DFT results

gaseous RhCp(C2H4), name: (cyclopentadienyl)(ethylene)rhodium; binary-encounter-Bethe (BEB) theory on Hartree-Fock orbitals with an ωB97M-V threshold (remark: not checked against measurements; Hartree-Fock's electronic state may differ from DFT's); total EI cross section (8 eV) 0.277 Å²; total EI cross section (10 eV) 0.888 Å²; total EI cross section (12 eV) 2.06 Å²; total EI cross section (15 eV) 4.28 Å²; total EI cross section (20 eV) 8.69 Å²; total EI cross section (30 eV) 15.2 Å²
As on In's site near the interface of Al2O3 on In-terminated InAs(001), 6.8 Å into the InAs from interface 1, the upper cation-terminated (001) face of InAs against Al2O3, at a site bonded to 4 As; HISS (remark: one site in one model; the same calculation in HSE06 missed its lab check); effective correlation energy U_eff at charge state +1 0.14 eV
InGaZnO4 (space group P2/m), Pt on Ga's site, with its cations ordered, net spin 0 μB at charge +1 and 1 μB at charge 0; HISS + one-dimensional multiphonon theory with HSE06 coupling (remark: a lower electronic state was found; other routes probably dominate; such values missed their lab check badly, and real capture can be far faster); direct NMP electron capture cross section, 300 K, charge state +1 1.1e-16 cm²
W (space group Im-3m), under a constant hydrostatic tension of 2 GPa, in tension along [100], other stresses relaxed, stress and strain counted from the hydrostatic state; r²SCAN; bond length d of the most stretched W–W pair at a tensile strain of 0% 3.174 angstrom; bond length d of the most stretched W–W pair at a tensile strain of 1% 3.205 angstrom; bond length d of the most stretched W–W pair at a tensile strain of 2.5% 3.253 angstrom; bond length d of the most stretched W–W pair at a tensile strain of 5% 3.332 angstrom; bond length d of the most stretched W–W pair at a tensile strain of 7.5% 3.412 angstrom; bond length d of the most stretched W–W pair at a tensile strain of 10% 3.491 angstrom
bare C54-TiSi2(001), reaction Hf(NMe2)4 → C8H23HfN4* + H* (by C-H scission; Hf(NMe2)4 = tetrakis(dimethylamido)hafnium) at a full inhibitor layer of butylphosphonic acid (bound by BuPO3H2 → PC4H10O3* + H*; 3.8 per nm²), 1.57 nm² cell, gas at 10 Pa; transition-state theory on optB88-vdW//r2SCAN+rVV10 (remark: not checked against measurements; an unconfirmed saddle; assumes that the H is carried off; the slab has a lower form; with estimated vibrations); log10 of the net turnover frequency in s⁻¹ at 150 °C, neglecting competing reactions -13.6; log10 of the net turnover frequency in s⁻¹ at 250 °C, neglecting competing reactions -12.3; log10 of the net turnover frequency in s⁻¹ at 350 °C, neglecting competing reactions -11.5
AgAuTe4 (space group P2/c, monoclinic), r2SCAN-optimized geometry with lattice parameters b < a < c; r2SCAN + Boltzmann transport with a constant mean free path (remark: this method missed its lab check; without dispersion, so weakly bound layers or chains may lie too far apart; its Fermi surface is small, so slight doping could change this greatly; it has a gap, or nearly one, in some functional, so may be no metal; the bands' parts of the mean Hall coefficient nearly cancel, so unequal scattering could change even its sign; so anisotropic that a polycrystal's value can lie far from the mean); 295 K Hall concentration (unsigned, from the mean Hall coefficient) 0.0372 ×10²² cm⁻³; carrier Hall mobility normalised to a mean free path of 1 nm at 295 K 2.05 cm²/Vs
gas-phase reaction Zr(NHtBu)(NMe2)3 → Zr(NMe2)3 + NHtBu; PBE0-D3(BJ) (remark: not checked against measurements); BDE at 298 K 383.1 kJ/mol; reaction entropy change at 298 K, 1 bar 188 J/(mol K)
RuO2* → RuO* + O* on Ru/Si-terminated RuSi(110) with the CsCl structure; optB88-vdW//rev-vdW-DF2 (remark: the same calculation in rev-vdW-DF2 missed its lab check; the barrier may be too low, as DFT didn't follow the whole path; the barrier may be far too high, as the path may not begin at the reactant's lowest pose); E_a,app (from the gas-phase reactant) -3.55 eV